| Formula | Space group | Method | Remark | Mixing enthalpy with respect to P-31m Nb2N and P-31m V2N [meV per atom] |
|---|---|---|---|---|
| V5NbN3 | Cm | LDA | doubtful: it includes the strain energy of another functional's geometry | 38.00 |